{"compound": "clean m-ZrO2(-111)", "system": "ligand transfer O* + SiF4 → O-SiF3* + F*, which hands F to a top Zr atom (originally bonded to 6 O), 1.33 nm² cell", "method": "HSE06-D3(BJ)//r²SCAN+rVV10", "remark": "not checked against measurements; the ligand ends on another atom", "best-site reaction energy, ΔEr, with the separated reactants as the zero of energy [eV]": -2.11}
{"compound": "3-atom Mg cluster on bare W-terminated WC(0001)", "system": "lowest form found, unreacted with the surface", "method": "PBEsol", "remark": "the same calculation in r2SCAN+rVV10 missed its lab check; a much lower form may have been missed; the program warned about an electronic state; the heaped form may be barely stable, or a saddle", "cluster binding energy per atom vs. separated adatoms on the surface (positive = bound) [eV]": 0.19, "energy to remove one atom from the cluster as an isolated adatom [eV]": 0.32, "ΔE per atom relative to bulk metal [eV]": -0.30, "cluster binding energy per atom with respect to atoms in vacuum (> 0 if bound) [eV]": 2.01}
{"compound": "amorphous Al2O3 on amorphous SiO2", "system": "added O atom (bonded to 2 Si at 1.66 to 1.98 Å and 1 Al at 1.91 Å; 0.4 Å into the amorphous SiO2 from the interface) at interstitial O (charge -2; 0.4 Å into the amorphous SiO2 from the interface) in a stack", "method": "PBEsol ΔSCF on HSE06 geometries", "remark": "atoms' shifts narrowly missed their lab check; one small model of the interface; includes a wider rearrangement of the stack; atoms move off their sites; a lower structure may be missing; includes this model's interface dipole; not converged with the cell's size", "O 1s binding energy shift relative to the average inside the defect-free amorphous Al2O3 [eV]": -0.77, "O 1s ΔBE (initial-state part, ref. mean BE inside a-Al2O3 without the defect) [eV]": -0.83}
{"compound": "inward hopping of S at the Ti (0001) facet", "system": "1.9 S atoms/nm², from its most stable site on the surface to that up to 2.15 Å deep", "method": "rev-vdW-DF2", "remark": "not checked against measurements; magnetic, but relaxed without spin; a whole plane shifted sideways, so it may depend on the slab's size", "overall classical barrier height (ZPE excluded) [eV]": 1.55}
{"compound": "AlN(0001), with NH2 on three in four of the top Al atoms and NH3 on the rest", "system": "recoil ejection of NH2 from the surface, kick along the outward normal to the group NH2 as a whole, which has 1 N-Al bond to the surface and whose N lies 0.57 Å below the highest atom, 1.00 nm² cell at 0 K, one trajectory after a recoil of 5.31 eV", "method": "r²SCAN molecular dynamics", "net potential-energy increase ΔEp after 6.83 fs [eV]": 0.99, "net potential-energy increase ΔEp after 14.23 fs [eV]": 2.03, "net potential-energy increase ΔEp after 22.91 fs [eV]": 2.85, "net potential-energy increase ΔEp after 33.41 fs [eV]": 3.52, "net potential-energy increase ΔEp after 45.41 fs [eV]": 3.87, "net potential-energy increase ΔEp after 60.41 fs [eV]": 4.14}
{"compound": "a single H adatom on bare NiAl(110)", "method": "transition-state theory on rev-vdW-DF2 with r²SCAN+rVV10's prefactor", "remark": "the same calculation in r2SCAN+rVV10 missed its lab check on barriers", "site-to-site jump frequency per path along the easiest direction at 25 °C [s⁻¹]": 4e+09, "site-to-site jump frequency per path along the easiest direction at 100 °C [s⁻¹]": 2e+10, "site-to-site jump frequency per path along the easiest direction at 250 °C [s⁻¹]": 1.3e+11, "site-to-site jump frequency per path along the easiest direction at 400 °C [s⁻¹]": 3.7e+11}
{"compound": "single Cu adatom on the Al_0.75Zn_0.25 top layer of Al(111)", "method": "transition-state theory on r²SCAN+rVV10", "remark": "not checked against measurements; the added element's arrangement is assumed; the prefactor is assumed, and may be tenfold off; only a scale, as the barrier is under 3 kT", "site-exchange rate per path with a top-layer atom, 250 °C [s⁻¹]": 3.3e+11, "site-exchange rate per path with a top-layer atom, 400 °C [s⁻¹]": 5.3e+11}
{"compound": "wet-etch step in which aqueous F⁻ breaks the Ti-N bond of TiF3-NH2 (a surface cluster model of surface-oxidized titanium nitride)", "system": "3 further explicit waters, etchant at 1 mol/L, a path on which the metal first binds the new group", "method": "ωB97M-V/C-PCM//B3LYP-D4", "remark": "this method missed its lab check; the change with temperature is unreliable; the metal has fewer neighbors than in many solids, so may react far more easily than its film; the metal may hold too few waters; ωB97M-V's barriers on metals are below measured ones", "log10 of the pseudo-first-order Eyring rate constant per bond in s⁻¹ at 80 °C and 1 mol/L etchant": 6.4}
{"compound": "amorphous indium gallium oxide with an atomic In:Ga ratio of 1:5", "system": "Ga atom (bonded to 4 O; 3.89 Å from the defect) at an O vacancy holding one H (charge -1; as H on metal; the missing O was bonded to 3 Ga; nearest metals Ga at 1.9 Å, Ga at 2.1 Å, Ga at 2.2 Å, Ga at 3.2 Å and Ga at 3.3 Å)", "method": "r2SCAN", "remark": "not checked against measurements; a learned potential made the glass; metals trap two of the electrons, and in HSE06 such forms are almost never as stable as charge +1; without the cell's charged background, about 0.2 eV higher per unit of positive charge; with the core hole its sign may differ", "initial-state contribution to the Ga 1s binding energy shift from the average over Ga atoms in the defect-free film [eV]": -0.27, "initial-state Ga 1s core-level shift (CLS) from the same atom's binding energy in the pristine structure [eV]": -0.02}
{"compound": "cubic Y2O3", "space_group": "Ia-3", "system": "Hf on Y's site next to a vacancy of O, charge -1, on the Y site with 6 O at 2.25 to 2.33 Å", "method": "r2SCAN", "remark": "such values missed their lab check", "O 1s binding energy shift relative to defect-free bulk in the initial-state approximation (single atom 6.5 Å from the defect centre) [eV]": -0.35}
{"compound": "antipolar orthorhombic Pbca ZrO2 with a lutetium cation fraction of 6.25% and a compensating oxygen-vacancy concentration of 1.56% of O sites", "system": "clamped to the polar phase's (111) plane at -2% biaxial strain, in its own lowest orientation, one quasi-random Zr30Lu2O63 cell", "method": "r²SCAN+rVV10", "remark": "not checked against measurements", "shortest lattice parameter of the pseudocubic cell [Å]": 5.009, "median of the three pseudocubic lattice parameters [Å]": 5.075, "largest pseudocubic lattice parameter [Å]": 5.227}
{"compound": "conversion of the ring species cyclo[C(O)CH2CH2CCHCH2CH2CH]* to cyclo[C(O)CCH2CH2CHCCH2CH2]* with release of H* onto Pt(111)", "method": "harmonic transition-state theory on rev-vdW-DF2", "remark": "this method missed its lab check on barriers", "log10 kf(200 °C) in s⁻¹": 8.9, "log10 kf(300 °C) in s⁻¹": 9.6, "log10 kf(400 °C) in s⁻¹": 10.1, "lg(k_rev/s⁻¹) at 300 °C, site-normalised, unit coverages": 7.4}